Simulation summary

Task: estimate the optB88-vdW//r²SCAN+rVV10 result for the reaction OH* + EtSH → SEt* + H2O (EtSH = ethanethiol) on methylated a-SiO2 slab modeling SiOCH, bearing 2.8 Si-CH3 groups and 1.4 OH groups per nm² (1.45 nm² of surface per supercell) (remark: r2SCAN+rVV10 missed its lab check on barriers; one patch of a glass that a learned potential made; the slab may have a lower form).
Answer: energy barrier with respect to the adsorbed state 1.73 eV and saddle-point energy relative to the isolated reactants 0.95 eV

Task: estimate the HSE06 hybrid DFT result for a regular Ga atom (as a self-trapping site) near the interface of amorphous SiO2 on amorphous InGaZnO4 (model 2) (distance to interface 2 = 6.1 Å, in a-InGaZnO4, O coordination number 4) (remark: one site in one model).
Answer: net magnetic moment (spin only) in charge state 0 0.00 μ_B

Q: What does ωB97X-D3(BJ) give for gaseous S(OH)2⁺ (doublet, cation of: dihydroxosulfur)?
A: The Hirshfeld partial charge on sulfur is 0.63 e, the lowest net charge (Hirshfeld) on an individual hydroxido ligand is 0.17 e, the maximum Hirshfeld charge among the hydroxo ligands is 0.19 e, the Hirshfeld spin on S is 0.66, the lowest net Hirshfeld spin on a coordinated OH group is 0.16 and the highest hydroxo-ligand spin population (Hirshfeld) is 0.18.

Task: estimate the r²SCAN on HSE06 geometries result for the Ge–vacancy pair (V_Si–Ge_Si) in c-silicon (charge +1, spin 1/2, about Cs symmetry, nucleus: Si with 3 Si at 2.34 Å, with the most spin) (remark: sensitive to the k-mesh; rough, as it's sensitive to the k-mesh; the isotropic part lacks core polarization).
Answer: A_iso(²⁹Si) -372 MHz and anisotropic ²⁹Si hyperfine constant b (A∥ = a + 2b) -55.3 MHz

Q: What does DD-r²SCAN give for Ge on Zr's site in monoclinic ZrO2 in P21/c (net spin 1 μB at charge -1 and 0 μB at charge -2) (remark: one charge is never the lowest (negative U))?
A: The (-2/-1) defect level above the top of the valence band is 4.00 eV and the (-2/-1) defect level below the bottom of the conduction band is 2.01 eV.

Q: What does DFT (PBEsol) give for a triangular 15-atom Ru island on the (0001) surface of Ru in P63/mmc (unreconstructed, one layer high on the crystal's own sites, 6×6 cell, bounded by B steps (triangular microfacets))?
A: The vacuum work function is 4.61 eV.

Task: estimate the a collision-limit estimate on ωB97M-V//PBE0-D3(BJ) result for the gas-phase reaction BCl2I → BClI + Cl (remark: not checked against measurements).
Answer: log10 of the upper-bound first-order rate constant (s⁻¹) in the high-pressure limit at 200 °C -37.5, log10 of the upper-bound first-order rate constant (s⁻¹) in the high-pressure limit at 300 °C -28.0 and log10 of the upper-bound first-order rate constant (s⁻¹) in the high-pressure limit at 400 °C -21.3

Task: estimate the RPBE//rev-vdW-DF2 result for AlCl3* on Al-terminated θ-CuAl2(001) with 21.9 Cu* per nm² already present (slab area 1.46 × 10⁻¹⁴ cm² per cell) (remark: the same calculation in rev-vdW-DF2 missed its lab check on clean surfaces; the surface itself rearranges; the layer rearranges into a lower form than its reference; an adsorbed state may be short-lived; the layer has a lower arrangement that the search missed; the layer is metastable).
Answer: ΔE_ads (negative for stable adsorption) -1.52 eV and E_ads − E_ads(clean surface), positive if weaker -0.39 eV

Q: What does ωB97M-V//ωB97X-D3(BJ) give for the gas-phase dissociative ionization e⁻ + InOI → InI⁺ + O + 2 e⁻ (remark: not checked against measurements)?
A: The thermochemical onset at 0 K is 10.98 eV.

Q: What does RPBE-D3//r²SCAN+rVV10 give for ClF3/r-TiO2(110) (clean) (non-dissociative adsorption, θ = 0.87 nm⁻²) (remark: not checked against measurements; depends on the slab's thickness; at best metastable, as a reacted form is lower in r2SCAN+rVV10)?
A: The binding energy to the surface (negative if bound) is -0.49 eV.

Q: What does HSE06 ΔSCF give for the mean line of the regular O atoms inside the amorphous Hf0.5Zr0.5O2 in a stack of a-Hf0.5Zr0.5O2-coated a-SiO2 (remark: one small model of the interface)?
A: The O 1s peak position (binding energy, amorphous Hf0.5Zr0.5O2 VBM at zero, calibrated to one experimental peak) is 527.39 eV.

Task: estimate the PBEsol on HSE06 geometries result for N-site Cl in 2H-aluminum nitride (charge +1, spin 1/2, about Cs symmetry, nucleus: N with 4 Al at 1.85 to 1.93 Å, 1.85 Å from the atom with the most spin, mean of 2 alike).
Answer: isotropic ¹⁴N hfcc 33.0 MHz, ¹⁴N dipolar HFCC A_dip (A∥ = A_iso + 2A_dip) 1.93 MHz, e²Qq/h (¹⁴N) -0.28 MHz and Voronoi spin population of the atom 0.051 electrons